Relaxed structures from a DFT study of these cases:
- a Ga vacancy with added H near the interface of amorphous HfO2 on amorphous InGaZnO4
- a Ga vacancy near the interface of amorphous HfO2 on amorphous InGaZnO4

They can include metastable forms and reference structures, such as a clean host or a free molecule. Learned potentials proposed many of the starting structures, and made any amorphous part.

A periodic cell (Ga19Hf40In20O160Zn20, charge -1, net moment 2 μB), relaxed in r2SCAN:
259
Lattice="11 0 0 0 11 0 0 0 26.3517" pbc="T T T"
O 7.854 1.066 0.068
O 6 8.376 0.127
In 1.681 9.299 0.256
O 5.171 0.069 0.446
O 4.344 5.671 0.427
Ga 0.785 4.321 0.706
O 3.398 8.25 0.653
O 10.283 5.547 0.839
In 9.543 2.082 0.943
Zn 5.192 2.006 1
O 0.16 7.917 1.147
O 7.574 9.778 1.537
Zn 6.904 7.437 1.599
O 7.114 5.381 1.693
In 4.841 9.545 1.806
In 1.837 1.035 1.876
In 9.637 9.511 1.887
O 0.702 10.266 1.867
O 0.662 2.804 1.958
O 1.771 5.347 1.983
Zn 7.233 0.588 2.097
O 3.599 2.168 2.185
Ga 8.938 5.476 2.214
In 3.59 6.575 2.163
O 8.708 7.41 2.306
O 6.55 2.386 2.383
Ga 0.619 6.769 2.527
O 9.165 3.634 2.65
O 9.219 0.826 2.696
O 3.19 10.486 2.727
O 5.284 7.717 2.797
Zn 2.925 3.791 2.895
Zn 6.161 4.169 2.956
O 1.979 7.819 3.13
O 5.798 10.827 3.418
O 4.475 4.89 3.494
O 10.405 5.896 3.633
Ga 1.694 9.63 3.559
Zn 4.205 0.953 3.7
In 0.039 3.798 3.787
Zn 8.157 2.377 3.891
O 10.204 9.228 3.932
O 1.179 0.573 4.102
O 7.563 5.916 4.543
O 1.932 3.954 4.562
In 9.033 7.548 4.552
In 10.177 0.245 4.672
In 5.666 7.097 4.761
Ga 6.765 10.307 4.867
O 6.745 3.174 5.048
O 3.555 6.749 5.045
O 7.179 8.568 4.994
O 8.141 0.573 5.244
O 10.151 2.549 5.173
O 2.333 9.527 5.321
O 3.717 1.748 5.392
In 3.551 4.731 5.6
Ga 7.18 4.732 5.905
In 2.023 0.545 6.091
Zn 5.418 2.075 6.101
Ga 2.902 8.023 6.157
O 5.545 5.499 6.349
O 5.923 0.031 6.357
O 9.816 7.445 6.491
O 0.011 10.565 6.584
O 4.691 8.429 6.73
Ga 10.625 3.005 6.912
Ga 7.746 0.911 7.087
O 0.03 4.732 7.349
Zn 0.152 8.659 7.281
O 8.255 4.773 7.384
O 1.744 7.474 7.463
Ga 4.817 10.085 7.507
O 1.007 1.886 7.553
O 3.144 4.435 7.63
Ga 9.637 6.012 7.6
O 9.182 2.113 7.72
Zn 5.512 6.945 7.694
O 6.467 2.154 7.754
O 3.099 10.703 7.753
O 8.482 10.537 8.047
Zn 1.62 5.63 8.138
In 10.415 0.358 8.494
O 7.159 7.26 8.623
Zn 2.162 2.311 9.009
In 7.843 3.369 8.967
O 5.745 10.355 9.062
Ga 4.215 4.524 9.211
O 4.464 6.457 9.239
O 10.074 6.622 9.242
O 0.477 9.571 9.192
In 7.617 9.134 9.258
Ga 2.265 10.008 9.302
Zn 5.608 1.363 9.455
O 4.03 2.639 9.547
O 6.056 4.441 9.91
O 3.581 8.905 9.942
O 2.476 5.359 10.123
O 2.229 0.547 10.268
O 10.095 1.312 10.293
O 7.254 1.837 10.371
In 6.266 6.527 10.459
Ga 3.054 7.18 10.549
O 8.796 4.042 10.729
Ga 9.481 5.794 10.709
O 1.457 2.877 10.778
O 9.088 9.429 10.761
Ga 4.919 9.809 10.927
O 6.387 8.668 11.063
O 5.154 0.602 11.295
O 1.438 7.692 11.267
Ga 0.034 8.877 11.317
In 8.593 0.534 11.445
Zn 0.667 1.123 11.428
In 3.472 1.748 11.528
Ga 1.64 4.51 11.541
O 8.032 6.523 11.584
Zn 6.994 3.262 11.731
O 10.898 5.273 11.77
O 4.452 6.703 11.908
O 0.1 10.466 12.257
O 3.465 3.681 12.426
In 8.191 8.576 12.546
In 9.907 3.419 12.586
O 4.185 9.606 12.68
Ga 4.494 5.116 12.817
O 10.196 7.856 12.797
O 8.272 2.152 12.92
O 6.202 4.417 13.06
O 7.842 10.587 13.145
O 0.361 2.09 13.233
Zn 5.215 8.138 13.304
O 2.89 1.156 13.458
O 1.469 4.675 13.462
Zn 7.594 5.845 13.57
Hf 0.22 6.361 13.717
O 6.939 7.623 13.845
O 9.361 4.98 13.877
Zn 0.195 10.893 14.096
Hf 2.09 2.85 14.194
O 1.903 7.231 14.331
Zn 3.243 10.341 14.259
O 4.367 5.539 14.621
Hf 7.877 0.951 14.69
O 1.509 9.47 14.865
O 6.196 2.257 15.111
O 4.571 8.363 15.122
O 9.614 0.209 15.295
Hf 5.643 4.153 15.372
O 9.066 2.652 15.636
O 7.264 5.282 15.58
O 3.652 2.959 15.675
O 10.603 6.135 15.67
Hf 3.26 6.913 15.717
O 0.947 2.867 15.809
O 1.115 0.397 15.874
O 6.629 10.842 15.887
Hf 9.197 4.607 16
O 4.032 10.696 16.069
O 2.152 5.338 16.353
Hf 4.912 1.356 16.487
Hf 5.662 9.201 16.626
Hf 10.544 1.534 16.663
Hf 0.995 9.669 16.929
O 7.293 8.045 17.008
O 2.154 7.877 17.204
O 5.513 4.286 17.344
O 10.562 8.151 17.267
Hf 2.089 3.514 17.392
O 10.832 4.292 17.456
Hf 0.619 6.348 17.46
O 4.721 7.354 17.558
O 8.327 4.86 17.832
O 10.429 10.682 17.868
Hf 6.658 6.142 18.03
O 5.98 1.473 18.136
O 3.577 2.294 18.191
Hf 8.854 8.725 18.218
O 9.338 2.055 18.273
O 2.295 10.276 18.287
O 1.075 2.002 18.412
O 5.134 9.81 18.577
O 7.912 10.431 18.669
O 2.072 5.109 18.775
Hf 3.433 8.531 18.996
Hf 5.264 3.261 19.195
Hf 9.795 3.877 19.215
O 7.957 7.193 19.241
O 10.538 6.062 19.278
Hf 9.526 0.527 19.595
Hf 2.533 0.893 19.589
O 5.706 5.396 19.625
Hf 6.25 0.182 19.806
O 1.565 7.816 19.753
O 9.872 8.782 20.031
O 6.841 2.609 20.228
O 4.53 1.288 20.356
O 8.539 4.82 20.431
O 0.384 0.201 20.549
Hf 1.29 5.784 20.462
O 4.199 7.636 20.622
O 2.931 9.983 20.597
O 9.598 2.289 20.744
O 0.34 4.033 20.732
O 4.138 3.834 20.781
Hf 9.183 6.71 20.868
O 8.036 0.202 20.999
Hf 0.665 9.164 21.069
O 2.206 1.997 21.321
Hf 4.617 5.746 21.541
O 5.934 9.883 21.483
Hf 0.306 2.237 21.846
Hf 7.603 3.597 21.783
O 0.058 6.999 21.808
O 7.889 7.812 21.917
O 2.509 5.968 22.021
O 6.44 5.226 22.231
Hf 4.095 9.234 22.233
Hf 4.091 2.345 22.297
Hf 7.848 9.774 22.433
O 1.993 8.715 22.598
O 10.032 9.549 22.582
O 3.986 0.238 22.827
O 8.839 5.473 22.815
O 6.139 2.472 22.887
O 5.01 7.381 23.07
O 4.082 4.286 23.192
O 8.739 2.796 23.29
O 0.546 0.795 23.437
O 0.384 3.382 23.512
Hf 1.466 6.985 23.472
Hf 7.179 6.692 23.55
O 8.47 0.066 24.055
O 7.159 8.746 24.137
O 3.206 2.124 24.284
Hf 9.631 4.397 24.363
Hf 10.36 10.397 24.397
O 6.081 0.307 24.55
O 3.911 9.269 24.492
Hf 7.276 1.993 24.57
O 0.036 6.003 24.593
O 2.887 6.344 24.726
Hf 4.084 0.244 24.855
O 5.823 5.827 24.868
O 0.566 8.607 24.905
Hf 1.147 2.049 24.973
Hf 3.916 4.33 25.152
O 8.448 6.374 25.198
Hf 4.532 7.418 25.285
O 8.11 3.66 25.547
O 5.476 3.054 25.738
Hf 7.218 10.02 25.796
O 10.78 0.759 25.934
O 10.654 3.283 25.916
Hf 10.099 7.249 25.875
O 9.253 9.228 25.928
O 2.171 3.687 25.994
O 2.348 0.367 26.103
Zn 6.691 4.779 26.269

A periodic cell (Ga19Hf40In20O160Zn20, charge -3), relaxed in r2SCAN:
259
Lattice="11 0 0 0 11 0 0 0 26.3517" pbc="T T T"
O 7.843 1.051 0.064
O 6.008 8.385 0.127
In 1.695 9.304 0.255
O 5.157 0.084 0.444
O 4.343 5.684 0.442
Ga 0.804 4.341 0.713
O 3.406 8.253 0.661
In 9.496 2.145 0.917
O 10.288 5.559 0.852
Zn 5.183 2.016 1.018
O 0.176 7.926 1.138
O 7.561 9.792 1.544
Zn 6.91 7.46 1.612
O 7.115 5.402 1.716
In 4.833 9.565 1.808
O 0.69 10.286 1.832
In 1.813 1.054 1.887
In 9.636 9.555 1.867
O 0.676 2.845 1.972
O 1.78 5.375 1.978
Zn 7.229 0.608 2.096
O 3.594 2.168 2.19
Ga 8.94 5.503 2.229
In 3.598 6.59 2.197
O 6.587 2.426 2.336
O 8.725 7.441 2.283
Ga 0.622 6.786 2.523
O 9.223 0.849 2.662
O 9.165 3.656 2.655
O 3.165 10.48 2.715
O 5.296 7.746 2.8
Zn 2.91 3.786 2.903
Zn 6.156 4.185 2.992
O 1.968 7.847 3.123
O 5.774 10.871 3.398
O 4.45 4.899 3.475
O 10.402 5.924 3.629
Ga 1.641 9.653 3.557
Zn 4.139 0.93 3.729
In 0.039 3.83 3.795
Zn 8.135 2.415 3.897
O 10.243 9.271 3.899
O 1.185 0.615 4.069
O 7.576 5.994 4.54
In 9.052 7.607 4.534
In 10.167 0.318 4.64
O 1.928 4.016 4.562
In 5.687 7.2 4.788
Ga 6.745 10.385 4.864
O 6.69 3.269 4.981
O 3.569 6.815 5.005
O 7.213 8.658 4.955
O 8.111 0.669 5.22
O 10.139 2.615 5.191
O 2.297 9.549 5.306
O 3.671 1.751 5.399
In 3.558 4.806 5.581
Ga 7.178 4.791 5.888
In 1.998 0.528 6.141
Zn 5.375 2.119 6.093
Ga 2.91 8.069 6.151
O 5.873 0.09 6.326
O 5.552 5.574 6.321
O 9.844 7.493 6.455
O 10.973 10.671 6.489
O 4.711 8.49 6.679
Ga 10.622 3.061 6.935
Ga 7.7 0.949 7.099
Zn 0.148 8.745 7.243
O 8.27 4.823 7.349
O 0.036 4.787 7.373
O 1.747 7.494 7.428
O 0.993 1.93 7.577
O 3.159 4.467 7.591
Ga 9.646 6.074 7.581
Ga 4.787 10.128 7.555
O 6.463 2.248 7.693
O 9.175 2.172 7.745
Zn 5.504 7.013 7.678
O 3.038 10.626 7.803
O 8.507 10.571 7.987
Zn 1.653 5.666 8.142
In 10.399 0.445 8.476
O 7.129 7.331 8.616
In 7.812 3.436 8.957
O 0.411 9.697 8.976
O 5.873 10.467 8.958
Zn 2.136 2.177 9.08
Ga 4.21 4.528 9.178
O 4.431 6.455 9.159
O 9.965 6.709 9.23
In 7.603 9.21 9.242
Zn 5.57 1.365 9.475
Ga 2.212 9.789 9.475
O 3.985 2.671 9.579
O 6.061 4.496 9.843
O 3.831 8.935 9.921
O 2.463 5.383 10.141
O 2.228 0.453 10.299
O 7.23 1.919 10.339
O 10.082 1.248 10.381
In 6.235 6.589 10.438
Ga 3.155 7.204 10.489
O 8.857 4.029 10.737
Ga 9.45 5.802 10.684
O 1.56 8.172 10.654
O 1.405 2.801 10.831
O 9.114 9.446 10.766
O 6.44 8.75 11.073
Ga 4.893 9.816 11.206
O 5.124 0.623 11.303
Ga 10.957 8.82 11.296
In 8.453 0.576 11.414
Zn 0.665 0.932 11.46
In 3.448 1.739 11.549
Ga 1.615 4.464 11.53
O 10.977 5.441 11.625
O 7.988 6.497 11.567
Zn 7.001 3.294 11.745
O 4.489 6.66 11.812
O 0.311 10.252 12.356
O 3.285 3.741 12.508
In 8.166 8.572 12.512
In 9.994 3.303 12.559
O 10.19 7.767 12.71
Ga 4.406 5.149 12.82
O 4.167 9.403 12.849
O 8.242 2.164 12.923
O 6.105 4.399 13.036
O 7.829 10.592 13.14
O 0.257 1.788 13.297
O 0.959 4.246 13.402
O 2.898 1.075 13.469
Zn 7.548 5.776 13.528
Hf 0.084 6.194 13.639
O 1.971 6.694 13.634
Zn 5.306 8.115 13.554
O 9.29 4.871 13.803
O 7.049 7.588 13.892
Zn 0.004 10.882 14.081
Hf 1.996 2.688 14.198
Zn 3.157 10.254 14.293
O 4.337 5.618 14.6
Hf 7.825 0.978 14.696
O 6.154 2.312 15.13
O 1.93 8.885 15.105
O 9.479 0.12 15.354
Hf 5.547 4.212 15.401
Hf 2.929 7.069 15.359
O 4.658 8.138 15.41
O 7.249 5.218 15.553
O 10.546 6.104 15.639
O 9.066 2.589 15.654
O 3.593 2.955 15.681
O 0.992 0.189 15.758
O 0.93 2.725 15.848
O 6.58 10.892 15.915
Hf 9.16 4.559 15.981
O 4.033 10.671 16.081
O 2.078 5.367 16.214
Hf 4.92 1.334 16.485
Hf 10.53 1.399 16.661
Hf 5.691 9.199 16.748
Hf 1.125 9.543 16.882
O 7.392 8.112 16.986
Hf 2.092 3.504 17.341
O 2.272 7.713 17.32
O 10.644 8.113 17.251
O 10.863 4.265 17.446
O 5.465 4.364 17.381
Hf 0.631 6.29 17.436
O 8.353 4.82 17.831
O 10.436 10.603 17.895
O 4.993 7.471 17.96
O 6 1.522 18.139
Hf 6.639 6.199 18.115
O 3.59 2.309 18.197
Hf 8.933 8.764 18.184
O 9.381 2.021 18.285
O 2.327 10.236 18.302
O 1.123 1.95 18.396
O 5.111 9.936 18.644
O 2.091 5.091 18.728
O 7.925 10.432 18.695
Hf 3.484 8.505 19.048
Hf 5.263 3.276 19.195
Hf 9.798 3.871 19.189
O 8.023 7.219 19.233
O 10.574 6.046 19.283
Hf 9.553 0.506 19.611
Hf 2.55 0.881 19.568
O 5.764 5.376 19.712
Hf 6.272 0.237 19.823
O 1.616 7.799 19.819
O 9.923 8.776 20.043
O 6.845 2.601 20.24
O 4.542 1.311 20.374
O 8.57 4.828 20.444
Hf 1.326 5.761 20.439
O 0.404 0.207 20.569
O 2.923 9.981 20.643
O 0.374 4.01 20.708
O 4.215 7.639 20.722
O 9.602 2.294 20.759
O 4.13 3.847 20.791
Hf 9.22 6.727 20.861
O 8.068 0.207 21.022
Hf 0.717 9.165 21.078
O 2.225 1.988 21.318
O 5.952 9.906 21.517
Hf 4.638 5.735 21.584
Hf 0.326 2.236 21.831
Hf 7.623 3.599 21.779
O 0.086 6.974 21.816
O 7.901 7.803 21.919
O 2.517 5.938 22.031
Hf 4.094 2.344 22.296
O 6.462 5.211 22.278
Hf 4.114 9.236 22.26
Hf 7.863 9.77 22.434
O 2.013 8.701 22.637
O 10.049 9.544 22.596
O 3.99 0.246 22.84
O 8.865 5.484 22.833
O 6.143 2.463 22.888
O 5.046 7.38 23.123
O 4.106 4.287 23.211
O 8.721 2.819 23.319
O 0.561 0.797 23.442
O 0.377 3.383 23.506
Hf 1.475 6.964 23.465
Hf 7.201 6.692 23.566
O 8.476 0.074 24.055
O 7.2 8.742 24.15
O 3.211 2.133 24.29
Hf 9.639 4.405 24.378
Hf 10.368 10.408 24.398
O 3.923 9.274 24.512
O 6.083 0.302 24.55
Hf 7.263 1.994 24.578
O 0.049 6.005 24.615
O 2.902 6.336 24.727
Hf 4.083 0.252 24.863
O 5.849 5.818 24.9
O 0.564 8.616 24.914
Hf 1.15 2.059 24.976
Hf 3.934 4.336 25.169
O 8.461 6.351 25.22
Hf 4.544 7.409 25.306
O 8.153 3.624 25.618
O 5.495 3.05 25.74
Hf 7.221 10.025 25.798
O 10.76 0.795 25.927
O 10.685 3.31 25.92
Hf 10.108 7.26 25.887
O 9.257 9.241 25.942
O 2.19 3.69 26.006
O 2.337 0.378 26.096
Zn 6.726 4.774 26.293

A periodic cell (Ga19Hf40In20O160Zn20, charge +2, net moment 1 μB), relaxed in r2SCAN:
259
Lattice="11 0 0 0 11 0 0 0 26.3517" pbc="T T T"
O 7.948 1.136 0.074
O 6.107 8.448 0.118
In 1.778 9.353 0.274
O 4.43 5.767 0.431
O 5.254 0.114 0.471
Ga 0.86 4.379 0.72
O 3.503 8.318 0.665
O 10.35 5.605 0.788
Zn 5.281 2.062 1.017
In 9.62 2.155 0.98
O 0.262 7.962 1.118
O 7.676 9.844 1.532
Zn 7.009 7.519 1.595
O 7.208 5.456 1.691
In 1.918 1.07 1.942
In 9.728 9.55 1.888
In 4.905 9.609 1.851
O 0.774 10.312 1.867
O 0.753 2.861 1.974
O 1.859 5.403 1.974
Zn 7.309 0.63 2.137
O 3.688 2.192 2.202
Ga 9.033 5.54 2.197
In 3.689 6.634 2.21
O 8.809 7.482 2.308
O 6.647 2.437 2.404
Ga 0.718 6.824 2.509
O 9.249 3.694 2.65
O 9.294 0.871 2.692
O 5.407 7.776 2.789
O 3.25 10.488 2.825
Zn 2.985 3.82 2.882
Zn 6.252 4.234 2.935
O 2.065 7.869 3.125
O 4.552 4.914 3.455
O 5.883 10.872 3.451
O 10.496 5.961 3.609
Ga 1.677 9.653 3.588
Zn 4.283 0.988 3.726
In 0.13 3.877 3.796
Zn 8.19 2.487 3.916
O 10.368 9.277 3.936
O 1.266 0.637 4.095
In 9.152 7.605 4.547
In 10.217 0.383 4.59
O 2.025 4.043 4.567
O 7.709 5.98 4.571
In 5.842 7.184 4.752
Ga 6.828 10.386 4.93
O 3.735 6.843 4.961
O 7.322 8.661 5.019
O 6.795 3.282 5.079
O 10.201 2.672 5.191
O 8.177 0.69 5.263
O 3.779 1.754 5.416
O 2.131 9.445 5.434
In 3.699 4.818 5.534
Ga 7.295 4.814 5.947
In 2.085 0.589 6.097
Zn 5.454 2.17 6.133
Ga 3.062 8.033 6.144
O 5.671 5.617 6.344
O 5.97 0.089 6.431
O 0.001 10.727 6.422
O 9.939 7.498 6.515
O 4.798 8.513 6.757
Zn 0.422 8.78 6.761
Ga 10.688 3.066 6.931
Ga 7.744 0.995 7.11
O 1.87 7.416 7.383
O 3.301 4.43 7.541
O 0.088 4.774 7.467
O 8.35 4.901 7.468
O 1.046 1.916 7.556
Ga 4.826 10.157 7.599
Ga 9.772 6.1 7.651
Zn 5.611 7.014 7.709
O 9.248 2.178 7.767
O 6.523 2.292 7.761
O 3.082 10.698 7.806
Zn 1.781 5.592 8.03
O 8.479 10.584 8.04
In 10.444 0.367 8.327
O 7.239 7.287 8.717
O 0.482 9.514 8.736
In 7.967 3.45 8.997
Zn 2.176 2.137 9.055
O 5.822 10.493 9.13
Ga 4.221 4.501 9.195
O 4.593 6.36 9.22
In 7.634 9.203 9.261
O 10.156 6.634 9.439
Ga 2.277 9.778 9.409
Zn 5.628 1.489 9.481
O 4.002 2.675 9.577
O 3.878 8.859 9.752
O 6.202 4.397 10.017
O 2.443 5.405 10.045
Ga 10.876 8.298 10.03
O 2.225 0.397 10.307
O 10.196 0.806 10.293
O 7.356 1.92 10.305
Ga 3.212 7.162 10.403
In 6.361 6.479 10.497
O 1.604 8.195 10.635
O 9.296 9.036 10.729
O 1.374 2.808 10.788
O 9.14 3.953 10.841
Ga 4.963 9.971 10.896
Ga 9.672 5.698 10.994
O 6.468 8.732 11.097
In 8.537 0.655 11.41
O 5.149 0.789 11.396
Zn 0.726 0.991 11.421
Ga 1.662 4.458 11.515
In 3.413 1.872 11.594
Zn 6.767 3.27 11.682
O 8.128 6.432 11.773
O 4.591 6.546 11.861
O 0.24 5.668 11.986
O 3.335 3.9 12.26
O 4.057 9.469 12.427
In 8.118 8.464 12.481
In 9.72 3.161 12.803
O 10.517 1.206 12.986
O 7.831 2.071 12.962
Ga 4.462 5.068 13.041
O 8.066 10.469 13.045
Zn 5.091 8.032 13.074
O 2.318 1 13.162
O 6.208 4.374 13.181
O 0.797 3.703 13.525
O 10.095 7.773 13.562
O 2.448 6.181 13.673
Zn 7.549 5.832 13.795
Zn 3.166 10.276 13.794
O 9.333 4.834 13.936
O 6.838 7.717 14.018
Zn 9.861 10.653 14.041
O 10.655 8.824 14.135
Hf 0.403 5.715 14.151
O 1.728 7.348 14.236
Hf 1.162 1.925 14.535
Hf 7.074 0.94 14.57
O 4.273 8.051 14.825
O 4.409 5 14.913
O 5.287 1.818 15.216
O 0.276 0.191 15.446
O 5.847 10.406 15.374
O 10.381 2.647 15.535
Hf 5.922 3.757 15.528
O 2.827 10.49 15.617
O 8.507 10.943 15.555
O 7.775 2.57 15.662
O 7.314 5.264 15.72
Hf 3.332 6.588 15.738
O 10.277 6.083 15.839
O 2.321 2.454 15.979
O 1.689 5.343 16.012
Hf 5.891 8.442 16.015
Hf 9.18 4.331 16.084
Hf 9.657 1.12 16.626
Hf 4.487 0.302 16.651
Hf 1.178 9.855 16.806
O 5.03 6.791 17.003
O 7.535 7.855 16.953
O 2.238 7.92 17.091
O 10.658 8.35 17.218
O 5.633 4.048 17.406
Hf 0.538 6.488 17.427
O 10.904 4.276 17.497
O 4.817 9.443 17.542
Hf 1.864 3.528 17.6
O 8.418 4.649 17.906
O 10.584 10.793 17.863
Hf 6.821 5.951 17.973
O 2.452 10.657 18.125
O 5.602 1.055 18.152
Hf 8.884 8.744 18.244
O 9.209 2.015 18.339
O 3.415 2.542 18.492
O 2.131 5.39 18.588
O 7.98 10.503 18.666
O 0.941 2.259 18.858
Hf 3.421 8.671 18.98
Hf 5.208 3.246 19.249
Hf 9.966 3.761 19.248
O 10.588 6.177 19.252
O 8.061 7.168 19.253
O 5.798 5.33 19.588
Hf 9.749 0.474 19.708
Hf 2.588 1.059 19.748
O 1.583 8.019 19.69
Hf 6.466 0.467 19.966
O 9.9 9.107 20
O 6.911 2.523 20.184
O 8.654 4.728 20.413
Hf 1.39 5.938 20.398
O 4.319 7.623 20.382
O 3.319 10.098 20.409
O 4.623 1.435 20.494
O 0.633 0.181 20.589
O 9.792 2.269 20.77
O 4.183 3.939 20.843
O 0.439 4.217 20.789
Hf 9.231 6.598 20.889
O 8.237 0.29 21.071
Hf 0.618 9.193 21.147
O 6.082 9.994 21.413
O 2.301 2.109 21.482
Hf 4.718 5.834 21.499
O 0.125 7.094 21.742
Hf 7.669 3.625 21.802
O 8.034 7.845 21.904
Hf 0.417 2.413 21.954
O 2.605 6.095 21.962
O 6.538 5.278 22.197
Hf 4.233 9.336 22.219
Hf 4.18 2.461 22.389
Hf 7.976 9.793 22.444
O 2.147 8.804 22.489
O 10.127 9.591 22.622
O 4.081 0.281 22.845
O 8.915 5.491 22.775
O 6.243 2.53 22.891
O 5.115 7.472 22.956
O 4.175 4.388 23.237
O 8.847 2.873 23.285
O 0.598 0.915 23.472
Hf 7.261 6.753 23.535
Hf 1.599 7.084 23.467
O 0.504 3.522 23.586
O 8.556 0.124 24.062
O 7.228 8.811 24.111
O 3.309 2.174 24.335
Hf 9.72 4.489 24.397
O 0.135 6.109 24.531
O 4.012 9.315 24.474
Hf 10.444 10.492 24.452
O 6.162 0.392 24.579
Hf 7.386 2.054 24.6
O 2.982 6.439 24.71
Hf 4.169 0.287 24.888
O 5.91 5.928 24.857
O 0.689 8.701 24.879
Hf 1.248 2.103 25.039
O 8.564 6.429 25.142
Hf 4 4.414 25.195
Hf 4.629 7.503 25.322
O 8.184 3.741 25.54
O 5.564 3.142 25.77
Hf 10.205 7.329 25.84
Hf 7.3 10.09 25.806
O 10.724 3.328 25.933
O 9.341 9.281 25.91
O 10.87 0.809 25.977
O 2.251 3.762 26.01
O 2.434 0.422 26.126
Zn 6.763 4.854 26.272
